Calculated properties

orthorhombic Sr3ZnHF7 (Amm2) was studied in SevenNet-0 (machine-learned potential) (remark: without LO-TO splitting), where its highest optical phonon frequency at Γ equals 904 cm-1.

Within MACE-MPA-0 (machine-learned potential), rhombohedral Sc2LuAlO6 (scandium lutetium aluminum oxide) (R3) (remark: without LO-TO splitting) is found to have a highest optical phonon frequency at Γ of 634 cm-1.

cubic Co-Ag compound CoAg (Pm-3m) was studied in GGA-PBEsol (remark: without LO-TO splitting), where its highest optical phonon frequency at Γ equals 227 cm-1.

Within GGA-PBE, orthorhombic ordered W0.5Mo0.5 (Cmmm) (+2% biaxial strain in the (100) plane) (remark: without LO-TO splitting) is found to have a highest optical phonon frequency at Γ of 215 cm-1.

Within PET-OMat-S (machine-learned potential), CaZnCd2F8 (Immm) (remark: without LO-TO splitting) is found to have a highest optical phonon frequency at Γ of 445 cm-1.

Within SevenNet-l3i5 (machine-learned potential), cubic MgAgZnSi (magnesium silver zinc silicide) (F-43m) (remark: without LO-TO splitting) is found to have a highest optical phonon frequency at Γ of 223 cm-1.

AlIn2GaAs4 (P-42m) was studied in SevenNet-l3i5 (machine-learned potential) (remark: without LO-TO splitting), where its highest optical phonon frequency at Γ equals 309 cm-1.

Within PET-OMat-S (machine-learned potential), an ultrathin sheet of SnBi2Te4 (tin bismuth telluride) (remark: without LO-TO splitting) is found to have a highest optical phonon frequency at Γ of 137 cm-1.